Computed values

With transition-state theory on HSE06-D3(BJ)//r²SCAN+rVV10 with a ωB97M-V cluster correction, we obtain for the etch step (*N)2(*NH)Si(OH) + HF(g) → (*N)(*NH)SiF(OH) + *NH (HF breaking the Si-N back bond (to *N), with a neighbouring group of the surface as the proton's relay) on β-Si3N4(0001) (OH: 6.0 nm⁻², NH: 6.0 nm⁻²) (cell area 1.50 nm²) (remark: r2SCAN+rVV10 missed its lab check on barriers; the surface is metastable, as it has a lower form) a log10 of the rate of crossing the barrier in s⁻¹ (from the gas at 1 Torr, per free site, 25 °C) of -16.1, a log10 of the rate of crossing the barrier in s⁻¹ (from the gas at 1 Torr, per free site, 250 °C) of -8.2, a log10 of the rate of crossing the barrier in s⁻¹ (from the gas at 1 Torr, per free site, 600 °C) of -3.9, a log10 of the rate constant of crossing the barrier in s⁻¹ (from the adsorbed state, 25 °C) of -13.8, a log10 of the rate constant of crossing the barrier in s⁻¹ (from the adsorbed state, 250 °C) of -2.5 and a log10 of the rate constant of crossing the barrier in s⁻¹ (from the adsorbed state, 600 °C) of 3.4.
With transition-state theory on rev-vdW-DF2//r²SCAN+rVV10, we obtain for the reaction SiH3(g) + H* → SiH4(g) (abstraction by a radical) at a surface Si atom at a step's edge on Si(001)-(2×1):H with non-rebonded SB steps (4.73 nm² supercell) (remark: r2SCAN+rVV10 missed its lab check on barriers; a barrierless path may exist) a log10 of the rate of crossing the barrier in s⁻¹ (from the gas at 1 Torr, per free site, 600 °C) of 4.7, a log10 of the rate of crossing the barrier in s⁻¹ (from the gas at 1 Torr, per free site, 800 °C) of 4.6 and a log10 of the rate of crossing the barrier in s⁻¹ (from the gas at 1 Torr, per free site, 1000 °C) of 4.6.
Calculations on the reaction O-H* + SiH3(NSi2H6) → O-SiH3* + disilazane (first ligand exchange) on amorphous SiO2 with 4.1 OH/nm² (1.45 nm² supercell) with transition-state theory on rev-vdW-DF2//r²SCAN+rVV10 (remark: r2SCAN+rVV10 missed its lab check on barriers; one patch of a glass that a learned potential made) yield a log10 of the rate of crossing the barrier in s⁻¹ (from the gas at 1 Torr, per free site, 100 °C) of 1.4, a log10 of the rate of crossing the barrier in s⁻¹ (from the gas at 1 Torr, per free site, 200 °C) of 0.9, a log10 of the rate of crossing the barrier in s⁻¹ (from the gas at 1 Torr, per free site, 300 °C) of 0.6, a log10 of the rate of crossing the barrier in s⁻¹ (from the gas at 1 Torr, per free site, 400 °C) of 0.5, a log10 of the rate constant of crossing the barrier in s⁻¹ (from the adsorbed state, 100 °C) of 5.4 and a log10 of the rate constant of crossing the barrier in s⁻¹ (from the adsorbed state, 200 °C) of 6.6.
With transition-state theory on rev-vdW-DF2//r²SCAN+rVV10, we obtain for the etch step (*Si)SiF3 + HF(g) → *SiH + SiF4(g) (HF breaking the last Si-Si back bond; once the site has reacted with 2 HF) on Si0.5Ge0.5(100) 2×1 with a single H bonded to each dimer atom (initial bond lengths of one Si at the site: Si–F 1.58, 1.59 and 1.59 Å, Si–Si 2.33 Å, 1.22 nm² surface cell) (remark: r2SCAN+rVV10 missed its lab check on barriers; one random arrangement of the alloy) a log10 of the rate of crossing the barrier in s⁻¹ (from the gas at 1 Torr, per free site, 25 °C) of -17.2, a log10 of the rate of crossing the barrier in s⁻¹ (from the gas at 1 Torr, per free site, 250 °C) of -8.7, a log10 of the rate of crossing the barrier in s⁻¹ (from the gas at 1 Torr, per free site, 600 °C) of -4.1, a log10 of the rate constant of crossing the barrier in s⁻¹ (from the adsorbed state, 25 °C) of -11.4 and a log10 of the rate constant of crossing the barrier in s⁻¹ (from the adsorbed state, 250 °C) of -1.5.
Calculations on the reaction C2H2(g) → C2H2* (addition to dangling bonds; one C atom bonds to each site) at the two atoms of one dimer (bare Ge and bare Ge) on clean Ge(001)-2x1 (2.56 nm² supercell) with transition-state theory on rev-vdW-DF2//r²SCAN+rVV10 (remark: r2SCAN+rVV10 missed its lab check on barriers) yield a log10 of the rate of crossing the barrier in s⁻¹ (from the gas at 1 Torr, per free site, 300 °C) of 4.2, a log10 of the rate of crossing the barrier in s⁻¹ (from the gas at 1 Torr, per free site, 400 °C) of 4.0, a log10 of the rate of crossing the barrier in s⁻¹ (from the gas at 1 Torr, per free site, 500 °C) of 3.8, a log10 of the rate constant of crossing the barrier in s⁻¹ (from the adsorbed state, 300 °C) of 10.2, a log10 of the rate constant of crossing the barrier in s⁻¹ (from the adsorbed state, 400 °C) of 10.5 and a log10 of the rate constant of crossing the barrier in s⁻¹ (from the adsorbed state, 500 °C) of 10.7.
With transition-state theory on r²SCAN+rVV10, we obtain for the reaction SiH4(g) → SiH3* + H* (dissociative adsorption; SiH3 goes to the Ga adatom and H to the N rest atom) at an adatom and the nearest rest atom (bare Ga and bare N) on bare GaN(000-1)-2×2 surface with Ga adatoms (1.05 nm² supercell) (remark: this method missed its lab check on barriers; a lower path may exist) a log10 of the rate of crossing the barrier in s⁻¹ (from the gas at 1 Torr, per free site, 700 °C) of 4.5, a log10 of the rate of crossing the barrier in s⁻¹ (from the gas at 1 Torr, per free site, 900 °C) of 4.3, a log10 of the rate of crossing the barrier in s⁻¹ (from the gas at 1 Torr, per free site, 1100 °C) of 4.3, a log10 of the rate constant of crossing the barrier in s⁻¹ (from the adsorbed state, 700 °C) of 11.6, a log10 of the rate constant of crossing the barrier in s⁻¹ (from the adsorbed state, 900 °C) of 11.7 and a log10 of the rate constant of crossing the barrier in s⁻¹ (from the adsorbed state, 1100 °C) of 11.8.
Calculations on the reaction N-H* + AlMe2Cl → N-AlMeCl* + CH4 (first ligand exchange) on AlN(10-10) with NH2 on every surface Al and H on every surface N, one per atom (0.93 nm² supercell) with transition-state theory on ωB97M-V//r²SCAN+rVV10 (remark: r2SCAN+rVV10 missed its lab check on barriers) yield a log10 of the rate of crossing the barrier in s⁻¹ (from the gas at 1 Torr, per free site, 400 °C) of 1.7, a log10 of the rate constant of crossing the barrier in s⁻¹ (from the adsorbed state, 100 °C) of -5.4, a log10 of the rate constant of crossing the barrier in s⁻¹ (from the adsorbed state, 200 °C) of -1.5, a log10 of the rate constant of crossing the barrier in s⁻¹ (from the adsorbed state, 300 °C) of 1.0 and a log10 of the rate constant of crossing the barrier in s⁻¹ (from the adsorbed state, 400 °C) of 2.8.